Simulation summary

CdZn5STe5 (space group Cm) was studied in DSH, where its calculated band gap equals 2.02 eV.